gaseous VCl3(NiPr2), name: trichloro(diisopropylamido)vanadium; ωB97M-V//ωB97X-D3(BJ); energy change on structural relaxation of the anion after vertical electron attachment: -0.50 eV